| Crystal | System | Functional | Mean distance from B to 3 Si neighbours (for the defect's B, 64-site cell, one k-point) [Å] |
|---|---|---|---|
| Si | B(Si)-Cr(i) associate, net charge +1, Cs with pseudo-C3v symmetry | RPBE at r²SCAN's lattice | 2.123 |